DFT results

crystal & space group & method & Pd 4d PDOS at E_F (states/eV/Pd atom) & Ag 4d PDOS at E_F (states/eV/Ag atom) & Ga 4s PDOS at E_F (states/eV/Ga atom) & Ga 4p PDOS at E_F (states/eV/Ga atom) \\
\hline
Ga3AgPd & C2/m, No. 12 & r2SCAN & 0.18 & 0.056 & 0.11 & 0.24 \\